Calculated properties

formula	case	method	remark	(+2/0) charge transition level below the conduction band minimum, between the most stable site of each charge state [eV]
O-vacancy defect in a-InGaZnO4 cooled at 3 K ps⁻¹	168-atom supercell, sample 3	HISS	a learned potential made the glass; not checked against measurements	0.12